Formula	Symmetry	Functional	Remark	Result
ScLuAl2O6	P-3m1	WC	doubtful: it includes the strain energy of another functional's geometry	E_f -3.4 eV/atom
CuCdO₂	R3m	optB86b-vdW	-	density of states within about 0.2 eV of the Fermi energy 0.800 states/eV per atom; Fermi velocity averaged over the Fermi surface 1.932 10⁵ m/s; largest single-site spin moment (m_max) 0.000 Bohr magnetons